DFT results

SnBiF (P6̄m2) was studied in PET-MAD-S 1.6 (machine-learned potential), where its lowest optical phonon at the zone centre (negative if imaginary) equals -113.4 cm⁻¹.
Within PET-OMat-S (machine-learned potential), RuMn3N (C2) (remark: not the ground state; doubtful: it relaxed to a cell whose proportions differ from the given one's by over 8%) is found to have a lowest optical phonon at the zone centre (negative if imaginary) of -129.1 cm⁻¹.
C15 ScAl₂ (at 10 gigapascals) was studied in r²SCAN, where its lowest optical phonon at the zone centre (negative if imaginary) equals 191.4 cm⁻¹.
Within EAM (force field), WMo (Cmme) (+2% equibiaxial strain in (010)) is found to have a lowest optical phonon at the zone centre (negative if imaginary) of 92.81 cm⁻¹.
Within PBE, WMoO6 (P4mm) (-1.5% biaxial strain in the (001) plane) is found to have a lowest optical phonon at the zone centre (negative if imaginary) of -377.9 cm⁻¹.
Within PBEsol, a 2D slab of AlCl₃ is found to have a lowest optical phonon at the zone centre (negative if imaginary) of 107.6 cm⁻¹.
hexagonal WSi₂ (-4.5% equibiaxial strain in (0001)) was studied in revPBE, where its lowest optical phonon at the zone centre (negative if imaginary) equals 150.1 cm⁻¹.
Within PBE, Sr₂AlNbO₆ (P4/mmm) is found to have a lowest optical phonon at the zone centre (negative if imaginary) of -35.71 cm⁻¹.
Within EAM (force field), Ta₂Mo₂Co₁₁Ni (Amm2) is found to have a lowest optical phonon at the zone centre (negative if imaginary) of 55.21 cm⁻¹.
Within PET-OMAD-S (machine-learned potential), antifluorite K₂O (ε_[111] = -1.6%, uniaxial) is found to have a lowest optical phonon at the zone centre (negative if imaginary) of 153.9 cm⁻¹.
Within GFN1-xTB (tight binding), Ga₂PAs (P4̄m2) (lattice parameters set to In₂PAs values) is found to have a lowest optical phonon at the zone centre (negative if imaginary) of 81.86 cm⁻¹.
Sc2O3 (R-3c) (-3% uniaxial strain along [1-100], other dimensions held) was studied in PBEsol, where its lowest optical phonon at the zone centre (negative if imaginary) equals 210.1 cm⁻¹.